DFT results

compound, space group, method, volume [Å³ per atom]
BaCu2Zn, R-3m, PBEsol, 21.5